{"compound": "cassiterite (tin dioxide)", "system": "pair made of a substitutional antimony impurity at the tin site and a vacancy on the tin sublattice, charge -2, spin 1/2, about C1 symmetry, nucleus: Sn with 6 O at 2.04 to 2.09 Å, 3.98 Å from the atom with the most spin", "method": "PBEsol on HSE06 geometries", "remark": "not fully relaxed; the isotropic part lacks core polarization", "isotropic ¹¹⁹Sn hyperfine coupling constant A_iso [MHz]": 35.0, "A_dip(¹¹⁹Sn) (A∥ = A_iso + 2A_dip) [MHz]": -0.38}
{"compound": "Si(100)-(2×1) in the aligned arrangement of NH2 and H, one of each per dimer, the NH2 all on the same side of the row", "system": "recoil ejection of Si from the surface, 0 K, 1.18 nm² cell, Si kicked outward along the normal, 4 Si-Si bonds to the surface, 3.49 Å below the topmost atom", "method": "r2SCAN molecular dynamics", "remark": "not checked against measurements", "estimated asymptotic outward kinetic energy of Si for an initial recoil energy of 13.48 eV [eV]": 1.14}